| formula | space group | case | method | remark | result |
|---|---|---|---|---|---|
| bare Ru(0001) slab | - | tris(dimethylamino)silane adsorbed on a full inhibitor layer of (dimethylamino)trimethylsilane (bound by SiMe3(NMe2) → SiC5H14N* + ½ H2; 1.9 per nm²), less one molecule per cell,, 1.57 nm² supercell | transition-state theory on rev-vdW-DF2//r2SCAN+rVV10 | not checked against measurements; with estimated vibrations | Arrhenius activation energy for molecular desorption (250 °C) 1.25 eV; log10 k_des (k_des in s⁻¹) for desorption of the intact molecule at 150 °C 6.2; log10 k_des (k_des in s⁻¹) for desorption of the intact molecule at 250 °C 9.0; log10 k_des (k_des in s⁻¹) for desorption of the intact molecule at 350 °C 10.9 |
| gas-phase electron-impact dissociative ionization Ta(SH) + e⁻ → Ta⁺ + SH + 2e⁻ | - | - | r2SCAN-D4//ωB97X-D3(BJ) | not checked against measurements; a ground state's spin is unsure; an atom's spin-orbit lowering may be too small | thermodynamic threshold (T = 0 K) 10.87 eV |
| amorphous In-Ga oxide (In:Ga = 2:1) | - | O atom (bonded to 2 In and 2 Ga; 3.77 Å from the defect) at interstitial H (charge +1; as a hydroxyl; nearest metals Ga at 2.5 Å, Ga at 2.6 Å, Ga at 2.6 Å, In at 2.8 Å and In at 2.9 Å) | r2SCAN | not checked against measurements; a learned potential made the glass; without the cell's charged background, about 0.2 eV higher per unit of positive charge; with the core hole its sign may differ | initial-state O 1s binding energy relative to the average for oxygen in the defect-free film 0.47 eV; defect-induced initial-state shift in the O 1s binding energy of the same atom -0.20 eV |
| gas-phase reaction in which the acetylacetonate complex Rh(acac)(CO) oxidatively adds CH3OH to afford RhH(CH3O)(acac)(CO) | - | acac: acetylacetonate | transition-state theory with Eckart tunneling on r2SCAN-D4//ωB97X-D3(BJ) | the same calculation in ωB97M-V missed its lab check on rates; may be far slower at low pressure | log10 k at 100 °C (high-pressure limit, k in cm³ molecule⁻¹ s⁻¹) -11.9; log10 k at 200 °C (high-pressure limit, k in cm³ molecule⁻¹ s⁻¹) -12.5; log10 k at 300 °C (high-pressure limit, k in cm³ molecule⁻¹ s⁻¹) -12.8; log10 k at 400 °C (high-pressure limit, k in cm³ molecule⁻¹ s⁻¹) -13.1 |
| amorphous SiO2 with 4.1 OH per nm², carrying the product of O-H* + Mo(cht)(CO)3 → O-Mo(CO)3(cht·H)* | - | reaction Mo(CO)3(cht·H)* + H2 → MoH(CO)3(cht·H)* + H* (with that H on an atom that held the fragment), 1.45 nm² supercell | r2SCAN+rVV10 | a product has no bond to the surface, and might desorb; one patch of a glass that a learned potential made; other bonds change too; the reference surface relaxed to a lower form; the slab has a lower form | H–O bond length of the newly formed bond in the product 0.98 Å; Mo–H bond length of the newly formed bond in the product 1.72 Å |
| gas-phase dissociation YCl2(OMe)⁺ → YCl(OMe) + Cl⁺ | - | - | ωB97M-V//ωB97X-D3(BJ) | not checked against measurements | dissociation energy D_0 8.59 eV |
| amorphous InGaZnO4 of low density (4.75 g/cm³) | - | Zn atom (with a share of the trapped electrons; neighbours O at 1.83 and 1.87 Å; nearest metal In at 2.59 Å; 2.25 Å from the defect) at an O vacancy (charge 0; the missing O was bonded to 2 In and 1 Zn; nearest metals In at 1.8 Å, Zn at 2.2 Å, In at 2.5 Å, Ga at 3.3 Å and In at 3.6 Å) | r2SCAN | not checked against measurements; a learned potential made the glass; includes a lasting rearrangement of the glass; with the core hole its sign may differ | initial-state Zn 1s binding energy relative to the average for zinc in the defect-free film 0.79 eV; defect-induced initial-state shift in the Zn 1s binding energy of the same atom 0.38 eV |
| unsupported w-AlN(0001) film (P6_3mc, 3 cation layers) | - | 2×2 supercell, 3 F⁻ adsorbed on the positive surface and as many H⁺ on the negative surface per 33 Å² cell | HSE06 on r2SCAN+rVV10 geometries | not checked against measurements | E_surf (mean of both faces, relative to the crystal and free HF at 0 K) -0.07 J/m²; energy above the bulk hexagonal wurtzite phase (P63mc) plus free HF at 0 K -24.3 meV per cation |
| Σ3 (441)/(225) asymmetric tilt boundary about [1-10] in CsCl-type RuAl | - | - | PBEsol + Landauer transport | the same calculation in r2SCAN missed its lab check on pure metals' clean boundaries | Sharvin-corrected specific resistance 1.41 fΩ m²; mean electron reflectivity seen from the (441) grain 66.0 %; mean electron reflectivity seen from the (225) grain 65.5 %; Landauer–Büttiker conductance per unit area 0.4667 ×10¹⁵ S/m² |
| 4H-SiC | - | substitutional lithium on the carbon site, 4H, Li_C(k), q = -1, Li atom relaxed off-site, akin to an Li_i–vacancy complex | r2SCAN | - | minimum principal value of the onsite force-constant tensor Φ_ii of the lithium atom 5.9 eV/Å²; Li self-force constant in the principal direction of intermediate stiffness 11.8 eV/Å²; maximum principal value of the onsite force-constant tensor Φ_ii of the lithium atom 11.8 eV/Å² |
| individual rhodium atom adsorbed on Mo(110) bearing a (2×1) adlayer of oxygen in threefold-coordinated hollows at half-monolayer coverage | - | - | r2SCAN+rVV10 | this method missed its lab check on barriers; the adatom is metastable, as it's lower once it enters or rearranges the surface | minimum activation energy for surface diffusion by hopping 0.890 eV |
| fluorine segregated at the Cu(111)∥Ru(0001) coincidence interface | - | occupying the Cu lattice site 1.0 Å from the boundary plane, 0.72 nm² of interface per impurity atom, 13:12 surface cell coincidence, in-plane misorientation 16.1°, Ru slab strained by -2.7% and -2.7% | r2SCAN | not checked against measurements; an idealized interface, with no sites tried inside the Ru | impurity segregation energy with respect to the substitutional position in bulk Cu (negative = attractive) -0.31 eV |
| NbCl5 adsorbed on a free monolayer of MoS2 | - | coverage 0.72 per nm², intact | r2SCAN+rVV10 | - | slab deformation energy 0.00 eV; energy cost of distorting the adsorbate from its free geometry to its adsorbed geometry 0.09 eV; interaction energy of the deformed adsorbate and surface -0.55 eV; non-local dispersion part of the adsorption energy -0.42 eV; ZPE change on adsorption 0.01 eV; highest harmonic ν̃ of the adsorbate 449 cm^-1 |
| HfRh3 | No. 221 | crystal structure from r2SCAN | r2SCAN | - | ρ₀ × λ, isotropic constant electron mean free path 7.42 ×10⁻¹⁶ Ω m² |
| gaseous NbOCl2⁺ | - | singlet, cation of: dichlorooxoniobium | ωB97X-D3(BJ) | - | internuclear separation R(Nb–O) 1.645 Å; distance between the central Nb atom and a coordinating Cl atom 2.207 Å; θ(Cl–Nb–Cl) 110 °; ∠Cl–Nb–O 107 ° |
| gas-phase DEA reaction CF3CH2OH + e⁻ → CF3CHOH + H⁻ | - | parent molecule: 2,2,2-trifluoroethanol | ωB97M-V//ωB97X-D3(BJ) | not checked against measurements | thermodynamic threshold (T = 0 K) 3.28 eV |
| Se + Ir system (two neutral atoms in free space) | - | lowest electronic state found, relative to the separated-atom limit | scalar-relativistic PBE0 | not checked against measurements; lacks spin-orbit coupling, which matters here | interatomic potential at 1.1 Å 127.6 eV; interatomic potential at 1.2 Å 78.12 eV; interatomic potential at 1.3 Å 47.06 eV; interatomic potential at 1.4 Å 27.44 eV; interatomic potential at 1.5 Å 15.00 eV; interatomic potential at 1.6 Å 7.143 eV |
| a-HfO2 with a surface OH coverage of 6.7 per nm² | - | (cyclopentadienyl)tris(dimethylamido)hafnium adsorbed on a full inhibitor layer of ethanethiol (bound by EtSH + OH* → C2H5S* + H2O; 3.3 per nm²), less one molecule per cell,, 1.19 nm² supercell | ωB97M-V//r2SCAN+rVV10 | not checked against measurements; one patch of a glass that a learned potential made | molecular E_ads, negative for exothermic adsorption -1.40 eV |
| aqueous-phase reaction of HO2⁻ with the silicon cluster model SiH(SiH3)2-SiH3 that breaks the Si–Si bond but not the O–O bond | - | plus 3 explicit H2O, etchant conc. 1 M, proceeding associatively | DLPNO-CCSD(T)/CBS//B3LYP-D4 plus ωB97M-V/SMD solvation | this method missed its lab check; the change with temperature is unreliable | common logarithm of the transition-state theory (TST) rate per bond per second in 1 molar etchant at 80 °C -2.1 |
| Cl substituting for Sc at the coincidence interface of Al3Sc(111) with two sheets of graphene | - | one solute atom per 0.87 nm², matched at 3:16 surface cells, rotated by 30°, graphene strained by 1.8% and 1.8% | r2SCAN+rVV10 | not checked against measurements; an idealized interface, with no sites tried inside the graphene; the solute relaxes over 1 Å off that site | E_seg at the most stable segregation site, relative to a substitutional site in bulk Al3Sc (negative if bound) -2.77 eV |
| dissociation of gaseous (InF3)2 into its monomers | - | - | B2GP-PLYP-D3(BJ)//ωB97X-D3(BJ) | not checked against measurements | bond dissociation energy at 0 K 2.15 eV |
| W(110) (clean surface) | - | surface W atom (bonded to 10 W, and to C of the adsorbate; level with the adsorbate-free surface's top heavy atom) beside intact adsorbed aniline, at a coverage of 0.88/nm² | r2SCAN on r2SCAN+rVV10 geometries | - | Bader charge on W in the ground state 0.12 e; atoms-in-molecules (AIM) charge on W with the core vacancy present and its charge counted -0.47 e |
| zinc-blende GaAs | No. 216 | pair made of hydrogen in an interstitial position and hydrogen in an interstitial position, charge 0, Cs but nearly D2d symmetry, local vibrational mode: the highest of 4, mainly a stretch of H-H | RPBE at r2SCAN's lattice | - | harmonic vibrational frequency (64-site supercell, single k-point) 4041 cm^-1 |
| diamond cubic Si | - | hafnium in an interstitial position, total magnetic moment 2 μB for q = +2 and 3 μB for q = +1 | HISS | the spin is unsure; from an extrapolated curve; such barriers missed their lab check, and real ones can be far lower | classical hole capture barrier at charge +1 from the configuration coordinate diagram 0.66 eV |